Calculated properties

formula, space group, system, method, ΔHf [eV/atom]
Mo2MnB4, #71, non-spin-polarized, r2SCAN, -0.26